rev-vdW-DF2 run on YAgSn (space group F-43m) finished: DOS near E_F (about ±0.2 eV) = 0.138 states/eV per atom